reaction Mo(N(CH3)2)3* → Mo(N(CH3)2)2* + N(CH3)2* on Mo(110) by harmonic transition-state theory on RPBE//rev-vdW-DF2 => log10 of the forward rate constant in s⁻¹ (200 °C) 7.8, log10 of the forward rate constant in s⁻¹ (300 °C) 8.7, log10 of the forward rate constant in s⁻¹ (400 °C) 9.3, log10 of the backward rate constant in s⁻¹ (300 °C, per site at unit coverages) 3.0
amorphous In-Ga-Zn oxide (In:Ga:Zn = 4:2:3), O atom (of a hydroxyl; neighbours Zn at 1.98 Å (which has 4 O), In at 2.17 Å (5 O), In at 2.58 Å (5 O); H at 0.982 Å; 0.98 Å from the defect) at interstitial H (charge +1; as a hydroxyl; nearest metals Zn at 2.5 Å, In at 2.6 Å, In at 2.9 Å, In at 3.1 Å and Ga at 3.2 Å) by HSE06 on r²SCAN geometries (remark: such values missed their lab check; a learned potential made the glass; the sign means little, as η is near 1) => quadrupole coupling C_Q of ¹⁷O 5.81 MHz, field-gradient asymmetry η 0.98
Ag on In's site in free-standing monolayer InSe by r²SCAN+rVV10 (remark: not checked against measurements) => formation energy when neutral (from fcc Ag and solid In) 2.06 eV
amorphous indium gallium zinc oxide with an atomic ratio of In:Ga:Zn = 1:1:4, Ga atom (bonded to 4 O at 1.81 to 1.84 Å), defect-free, quenched sample 4 by LAK on r²SCAN geometries (remark: such values missed their lab check; a learned potential made the glass) => quadrupole coupling C_Q of ⁷¹Ga -11.1 MHz